compound; system; functional; result
an isolated pair of neutral In and Tl atoms; lowest electronic state found, positive if the Tl end is positive; scalar-relativistic r2SCAN; "net electric dipole at a pair distance of 1.5 Å 0.23 D; net electric dipole at a pair distance of 1.6 Å 0.25 D; net electric dipole at a pair distance of 1.8 Å 0.21 D; net electric dipole at a pair distance of 2 Å 0.17 D; net electric dipole at a pair distance of 2.2 Å 0.14 D; net electric dipole at a pair distance of 2.4 Å 0.15 D"
gaseous [InH2(SMe)]2; -; PBE0-D3(BJ); "molecular dipole moment 0.03 D; HOMO energy level -7.21 eV; computed HOMO–LUMO gap 6.40 eV; ZPVE 272.8 kJ mol⁻¹; entropy at 298 K and standard pressure 475 J/(mol K); harmonic frequency of the mode with the highest IR intensity 1837 cm^-1"